{"compound": "low-density amorphous structure of InGaZnO4 at 5.24 grams per cubic centimetre", "system": "O atom (bonded to 3 In and 1 Zn at 2.07 to 2.25 Å), defect-free, quenched sample 3", "method": "r2SCAN with semicore states", "remark": "such values missed their lab check; a learned potential made the glass", "quadrupole coupling C_Q of ¹⁷O [MHz]": -2.96}